[DFT-r2SCAN] RhH in Fm-3m, no. 225, spin-unpolarized: formation energy from the elements = 0.07 eV per atom
[DFT-r2SCAN] Zr4Cu2In5 in C2/m, no. 12: net spin moment = 0.00 μB/atom
[DFT-r2SCAN] ScAgIn in P-62m, no. 189, (11-21)-oriented surface: E_surf = 1.15 J m⁻²
[r2SCAN+rVV10] ZnAl4S7 in Pmn2_1, no. 31, (210)-oriented surface (remark: perhaps lowered by a distortion): E_surf = 0.48 J m⁻²
[DFT-r2SCAN] Zr5N2 in C2/c, (31-1) surface: E_surf = 2.14 J m⁻²
[DFT-r2SCAN] La2MgBi2 in I4/mmm, no. 139: rigidity modulus = 27 GPa, Young's modulus = 69 GPa
[DFT-r2SCAN] MoZn7 in Fm-3m, interstitial N (remark: sensitive to the k-mesh): Eb of one added N atom = -1.01 eV
[DFT-r2SCAN] Y2GeAs in Cmcm, no. 63, (101)-oriented surface: electron work function = 3.59 eV
[DFT-r2SCAN] CaPdO2 in C2/m, no. 12: mass per unit volume = 5.65 g/cm^3, formation energy with respect to competing phases = 107 meV/atom, cohesive energy = 4.82 eV per atom
[DFT-r2SCAN] Zr2Ti3Ge4 in P2_1/c, no. 14: formation energy from the elements = -0.89 eV per atom
[an estimate of Ce³⁺'s light (r2SCAN+U ΔSCF and a learned potential's force constants, scaled to measurement)] elpasolite Cs2LiLuCl6: estimated photon energy of 5d → 4f emission from trivalent cerium = 3.48 eV
[r2SCAN+U] NaV2O4 in Pmmn, no. 59, (100)-oriented surface, on: anion: E_ads(H) on an anion = -0.36 eV
[DFT-r2SCAN] MnP4 in C2/c: mass per unit volume = 3.98 g/cm^3, formation energy with respect to competing phases = 22 meV/atom, cohesive energy = 3.68 eV per atom, electronic density of states at the Fermi level N(EF) = 0.02 per eV per atom [measured: MnP4 (monoclinic 8-layer (8L), C2/c): density = 4.082 g/cm³ (298 K, X-ray density)]
[DFT-r2SCAN] Mg2RhIn5 in P4/mmm, (001) surface: E_surf = 0.31 J m⁻²
[r2SCANh] ZnTeO4 in P2/c, no. 13: net spin moment = 0.00 μB/atom
[DFT-r2SCAN] CaPtSn in Pnma, no. 62, (100)-oriented surface: electron work function = 2.71 eV
[r2SCAN+rVV10] Hf5N2 in C2/c, no. 15, (112)-oriented surface: electron work function = 4.04 eV
[DFT-HSE06] SrSc4Si5O17 in P2_1/m, no. 11: calculated energy band gap = 6.48 eV
[DFT-r2SCAN] Ce2PdGa7 in P4mm, no. 99: mass per unit volume = 7.35 g/cm^3, formation energy with respect to competing phases = -1 meV/atom, cohesive energy = 3.85 eV per atom, electronic density of states at the Fermi level N(EF) = 0.30 per eV per atom
[DFT-r2SCAN] B2 ZrRh, (211)-oriented surface: E_surf = 1.64 J m⁻²
[r2SCAN+rVV10] SrGa2As2 in P2/m, neutral Ga vacancy: net magnetic moment of the vacancy supercell relative to the pristine supercell = 0.00 μ_B
[DFT-r2SCAN] Fe12GaSi3 in R-3m: E_form of the lowest-energy stoichiometric antisite pair = -0.04 eV
[DFT-r2SCAN] Mg2TiIr3 in P-3m1, no. 164, (11-22)-oriented surface: E_surf = 2.38 J m⁻²
[DFT-r2SCAN] Nb3Al2C in P4_132, no. 213, Cl at an interstitial site: relaxation volume Ω_rel of an interstitial chlorine atom = 20.9 Å3, net cell magnetic moment change ΔM for one added Cl atom = 0.00 μ_B
[HSE06 with spin-orbit coupling] double perovskite Pb2MgTeO6 in Fm-3m, no. 225: HSE06 Rashba fraction of the CBM spin texture = 0.00 %, ΔE_valley (VBM, HSE06) = 0.000 meV, difference between the minimum direct gap and the fundamental gap (HSE06+SOC) = 0.00 eV
[DFT-r2SCAN] CuHg2BSe4 in I-4, no. 82, neutral missing Cu atom: net magnetic moment of the vacancy supercell relative to the pristine supercell = 0.00 μ_B
[DFT-r2SCAN] LiBiSiO4 in Pnma, no. 62: ε_elec from r2SCAN = 3.93
[DFT-r2SCAN] K2(NO2)(NO3) in Ima2, (100) surface (remark: perhaps lowered by a distortion): E_surf = 0.18 J m⁻²
[DFT-r2SCAN] Ti3CdC2 in P6_3/mmc, no. 194: net spin moment = 0.00 μB/atom
[DFT-PBEsol] La7GaNb24O72 in P1, no. 1: net spin moment = 0.00 μB/atom
[r2SCAN+rVV10] Ca2SiSe4 in Pnma: net spin moment = 0.00 μB/atom
[DFT-r2SCAN] Tb2Fe3Al in R-3m, no. 166 (remark: 4f moments left out): net spin moment = 0.00 μB/atom